With DFT (PBEsol), we obtain for LiNiN (P-6m2) a net spin moment of 0.00 μ_B/atom.